{"formula": "lanthanum oxysulfate", "sg": "C2/c, monoclinic", "xc": "r2SCANh", "magnetic moment per atom [μB/atom]": 0.00}
{"formula": "Mg₂SnSiP₄", "sg": "I4̄, tetragonal", "xc": "r2SCAN+rVV10", "magnetic moment per atom [μB/atom]": 0.00}